crystal & system & method & remark & thermodynamic threshold energy at 0 K [eV] \\
\hline
gas-phase negative ion formation via e⁻ + HfF$_2$(NH$_2$) → HfF(NH$_2$)⁻ + F & - & CCSD(T)//ωB97X-D3(BJ) & not checked against measurements & 6.24 \\
gas-phase dissociative electron attachment e⁻ + SiH2MeCl → SiH2Me⁻ + Cl & - & ωB97M-V//ωB97X-D3(BJ) & not checked against measurements & 3.70 \\
the gas-phase ion-pair formation e⁻ + InMePh → InPh⁺ + CH3⁻ + e⁻ & - & ωB97M-V//ωB97X-D3(BJ) & not checked against measurements & 8.39 \\
the gas-phase dissociative electron attachment e⁻ + ZrHCl2 → ZrHCl + Cl⁻ & - & PBE0-D3(BJ)//ωB97X-D3(BJ) & not checked against measurements & 1.74 \\
gas-phase ion-pair formation e⁻ + AlMe2(OCH2CF3) → AlMe2⁺ + OCH2CF3⁻ + e⁻ & - & B2GP-PLYP-D3(BJ)//ωB97X-D3(BJ) & not checked against measurements & 8.83 \\
process e⁻ + Sb(CF$_3$)$_3$ → Sb(CF$_3$)$_2$ + CF$_3$⁻ (dissociative attachment, gas phase) & - & ωB97M-V//ωB97X-D3(BJ) & not checked against measurements & 0.54 \\
electron-impact dissociative attachment of MnOCl$_2$ gas forming MnOCl and Cl⁻ & - & PBE0-D3(BJ)//ωB97X-D3(BJ) & not checked against measurements & -0.69 \\
gas-phase dipolar dissociation e⁻ + HSCH$_2$CH$_2$SH → CH$_2$SH⁺ + CH$_2$SH⁻ + e⁻ & parent molecule: 1,2-ethanedithiol & ωB97M-V//ωB97X-D3(BJ) & not checked against measurements & 10.24 \\
Cl⁻ + SnH$_2$Cl⁺ ion-pair channel of gas-phase SnH$_2$Cl$_2$ under electron impact & - & ωB97M-V//ωB97X-D3(BJ) & not checked against measurements & 8.13 \\
the gas-phase dissociative ionization e⁻ + WOBr3 → WBr3 + O⁺ + 2 e⁻ & - & B2GP-PLYP-D3(BJ)//ωB97X-D3(BJ) & not checked against measurements & 21.00 \\
gas-phase dissociative electron attachment e⁻ + Rh(Me-amd)(CO) → Rh(Me-amd)⁻ + CO & Me-amd: N,N'-dimethylacetamidinato & r2SCAN-D4//ωB97X-D3(BJ) & not checked against measurements; a ground state's spin is unsure & 2.34 \\
gas-phase ion-pair formation e⁻ + AlMe2(O2CH) → AlMe(O2CH)⁺ + CH3⁻ + e⁻ & - & CCSD(T)//ωB97X-D3(BJ) & not checked against measurements & 9.97 \\
the gas-phase ion-pair formation e⁻ + [ZnCl2]2 → ZnCl2⁺ + ZnCl2⁻ + e⁻ & - & PBE0-D3(BJ)//ωB97X-D3(BJ) & not checked against measurements & 11.22 \\
gas-phase dissociative ionization e⁻ + GaH(OEt) → GaH + OEt⁺ (rearranged) + 2 e⁻ & - & r2SCAN-D4//ωB97X-D3(BJ) & not checked against measurements & 8.83 \\
gas-phase dissociative ionization e⁻ + Rh(Me-amd)(C2H4)2 → Rh(C2H4)2 + Me-amd⁺ (rearranged) + 2 e⁻ & Me-amd: N,N'-dimethylacetamidinato & r2SCAN-D4//ωB97X-D3(BJ) & not checked against measurements & 11.55 \\
SnF(OH)$_2$⁺ formation from gas-phase SnF$_2$(OH)$_2$ (e⁻ + SnF$_2$(OH)$_2$ → SnF(OH)$_2$⁺ + F + 2e⁻) & - & r2SCAN-D4//ωB97X-D3(BJ) & not checked against measurements & 13.39 \\
Cl⁻ + YCl$_2$(PH$_3$)⁺ ion-pair channel of gas-phase YCl$_3$(PH$_3$) under electron impact & - & CCSD(T)//ωB97X-D3(BJ) & not checked against measurements & 7.81 \\
gas-phase dissociative ionization e⁻ + SnCl(NMe2)2 → Sn(NMe2)2⁺ + Cl + 2 e⁻ & - & B2GP-PLYP-D3(BJ)//ωB97X-D3(BJ) & not checked against measurements & 9.26 \\
gas-phase dissociative electron attachment e⁻ + InMe2(NEtMe) → InMe(NEtMe) + CH3⁻ & - & r2SCAN-D4//ωB97X-D3(BJ) & not checked against measurements & 2.53 \\
TaCl$_3$⁺ formation from gas-phase TaCl$_4$ (e⁻ + TaCl$_4$ → TaCl$_3$⁺ + Cl + 2e⁻) & - & r2SCAN-D4//ωB97X-D3(BJ) & not checked against measurements & 11.92 \\
the gas-phase ion-pair formation e⁻ + OAc → CO2⁻ + CH3⁺ + e⁻ & parent molecule: the neutral radical of the acetato ligand & PBE0-D3(BJ)//ωB97X-D3(BJ) & not checked against measurements & 10.01 \\
gas-phase ion-pair formation e⁻ + PGMEA → CH3CHOC(O)CH3⁺ + CH2OMe⁻ (rearranged) + e⁻ & parent molecule: 1-methoxy-2-propyl acetate & PBE0-D3(BJ)//ωB97X-D3(BJ) & not checked against measurements & 8.41 \\
the gas-phase dissociative ionization e⁻ + MoCp2(OMe)2 → MoCp(OMe)2 + Cp⁺ + 2 e⁻ & - & PBE0-D3(BJ)//ωB97X-D3(BJ) & not checked against measurements & 10.50 \\
gas-phase negative ion formation via e⁻ + ZrCl$_2$I → ZrCl$_2$⁻ + I & - & PBE0-D3(BJ)//ωB97X-D3(BJ) & not checked against measurements; includes a large, rough spin-orbit shift & 2.50 \\
dissociative ionization of gaseous MnBr(CO)₄ into Mn(CO)₄ + Br⁺ + 2 e⁻ by electron impact & - & PBE0-D3(BJ)//ωB97X-D3(BJ) & not checked against measurements; a ground state's spin is unsure & 14.98 \\
gas-phase ion-pair formation e⁻ + MoCpH(CO)2 → MoCpH(CO)⁻ + CO⁺ + e⁻ & - & r2SCAN-D4//ωB97X-D3(BJ) & not checked against measurements; a ground state's spin is unsure & 14.78 \\
gas-phase electron-impact dissociative ionization Ge(SiH$_3$)$_2$ + e⁻ → SiH$_3$⁺ + Ge(SiH$_3$) + 2e⁻ & - & CCSD(T)//ωB97X-D3(BJ) & not checked against measurements & 10.57 \\
gas-phase negative ion formation via e⁻ + GaF$_2$Br → GaF$_2$⁻ + Br & - & r2SCAN-D4//ωB97X-D3(BJ) & not checked against measurements & 0.78 \\
dissociative electron capture by ZrCl yielding Zr⁻ + Cl in the gas phase & - & ωB97M-V//ωB97X-D3(BJ) & not checked against measurements; a ground state's spin is unsure; an atom's spin-orbit lowering may be too small & 4.35 \\
gas-phase dissociative ionization e⁻ + InH(NMe2) → In(NMe2)⁺ + H + 2 e⁻ & - & r2SCAN-D4//ωB97X-D3(BJ) & not checked against measurements & 7.96 \\
gas-phase reaction e + TiH$_4$ → TiH$_3$⁺ + H + 2e with rearrangement of the fragment ion & - & B2GP-PLYP-D3(BJ)//ωB97X-D3(BJ) & not checked against measurements & 9.27 \\
gas-phase dissociative ionization e⁻ + cod → C8H11⁺ (SMILES [CH]1/C=C\CC/C=C\C1) + H + 2 e⁻ & parent molecule: 1,5-cyclooctadiene & ωB97M-V//ωB97X-D3(BJ) & - & 10.36 \\